When Co3Ga2Mn3 [R3m] is calculated with DFT (r2SCAN), the K0 is 145 GPa. When Fe4Co8GaSi3 [R-3m] is calculated with DFT (r2SCAN), the K0 is 228 GPa. We ran DFT (r2SCAN) on O11Sr4V4 [Pm] and found that its K0 is 140 GPa. When SbSc4Te3 [P63/mmc] is calculated with r2SCAN+rVV10, the K0 is 71 GPa. We ran DFT (r2SCAN) on AlDy2Ga2 [Immm] and found that its K0 is 80 GPa. We ran r2SCAN+D4 on BiSe3Tb [R3m] and found that its K0 is 31 GPa. We ran DFT-PBEsol on Ga5Ni [I4/mcm] and found that its K0 is 91 GPa. We ran DFT (r2SCAN) on Al24B7N32W [P1] and found that its K0 is 208 GPa. When spinel CdO4Rh2 is calculated with DFT (r2SCAN), the K0 is 189 GPa. We ran DFT (r2SCAN) on LaPr3 [I4/mmm] and found that its K0 is 28 GPa. We ran DFT (r2SCAN) on ordered Hf0.5Ti0.5Pd3 [P63/mmc] and found that its K0 is 196 GPa. When Ba16WGe16Si15 [R3] is calculated with DFT (r2SCAN), the K0 is 51 GPa. When Al2Ca4N [Cmmm] is calculated with DFT (r2SCAN), the K0 is 49 GPa. When Ag2CdSnSeS3 [Pc] is calculated with DFT (r2SCAN), the K0 is 54 GPa. When GeTi2 [I4/mmm] is calculated with r2SCAN+rVV10, the K0 is 133 GPa. When CuIn2LiSe4 [I-4] is calculated with DFT (r2SCAN), the K0 is 46 GPa.